Computed values

| crystal | system | functional | mean Gd-N bond length [Å] | mean Gd-C bond length [Å] | shortest intermolecular H-H contact [Å] | shortest intermolecular C-H contact [Å] | shortest intermolecular C-C contact [Å] |
|---|---|---|---|---|---|---|---|
| solid Gd(hmds)(C10H9)2 (C10H9 has SMILES Cc1cc2cccc[c-]2c1) | molecular crystal, sp. gr. P21/c, Z(primitive) = 4 | rev-vdW-DF2 | 2.244 | 2.701 | 2.04 | 2.78 | 3.44 |